DFT results

We ran TPSS on Hf$_{2}$Si in I4/mcm and found that its electronic DOS in a window of about ±0.2 eV centered on the Fermi energy is 0.397 states/eV per atom.

When ZnSnO$_{2}$ in P4mm is calculated with r2SCAN+rVV10, the calculated band gap is 1.67 eV.